Simulation summary

At the DFT (PBE) level, SnSi3S8 [C2] (+3.6% shear strain between [010] and [001]) shows a mean NN distance of 2.173 Å, a minimum first-shell distance around Si of 2.136 Å and a distance from silicon to the furthest atom in its first coordination sphere of 2.171 Å.
According to DFT (PBE), orthorhombic tridymite (SiO$_{2}$) [C222$_{1}$, orthorhombic] (+2.4% equibiaxial strain in (001), other strain components zero) has a mean NN distance of 1.620 Å, a minimum first-shell distance around Si of 1.615 Å and a distance from silicon to the furthest atom in its first coordination sphere of 1.626 Å.